Calculated properties

GGA-PBEsol gives Cu2 Ge1 Se3 (space group No. 36) a minimum optical phonon frequency ω_min at the Γ point (imaginary modes negative) of 42.57 1/cm, a mean κ_lat (T = 300 K) of 5.316 W m⁻¹ K⁻¹ and a lattice thermal conductivity (κ_xx + κ_yy + κ_zz)/3 at room temperature with one isotope per element of 5.389 W m⁻¹ K⁻¹. In experiments on Cu2 Ge1 Se3 (Imm2), the thermal conductivity is 2.4 W/(m K) (polycrystal, 298 K).

optPBE-vdW predicts that Cu1 Fr5 O2 Se1 (space group No. 123) has a calculated direct gap E_g,dir of 0.195 eV.

GGA-PBEsol gives Ca3 O1 Si1 (space group No. 74) (+1% (001) biaxial strain) a strain energy E_s of 1.778 meV atom⁻¹ and an average in-plane normal stress (+ tensile, − compressive) of 1.394 GPa.

r²SCAN gives ordered AlAs₀.₈₇₅Sb₀.₁₂₅ (space group No. 115) a crystallographic density D_x of 3.784 g cm⁻³, a ⟨d_NN⟩ of 2.469 angstrom, a cell length a of 8.124 angstrom, a c-axis length of 5.731 angstrom and an average of the 4 shortest interatomic distances from the Al site of 2.487 angstrom.

HSE predicts that Br4 F4 K1 Rb3 (space group No. 38) has a longitudinal sound velocity v_l (polycrystalline) of 2.825 km s⁻¹, a transverse acoustic velocity v_T in polycrystalline form of 1.386 km s⁻¹ and a Debye temperature Θ_D from the average sound velocity of 154.6 K.

WC predicts that Rb2Au2Se3S (space group Amm2) has a formation energy per atom of -0.6 eV/atom.

r²SCAN predicts that O1 Te3 Zn4 (space group No. 215) has a minimum optical phonon frequency ω_min at the Γ point (imaginary modes negative) of 64.37 1/cm.

PBEsol+D3(BJ) predicts that SiF4 (space group I-43m) (at 6 GPa) (remark: without LO-TO splitting) has a top zone-centre optical mode of 966 1/cm.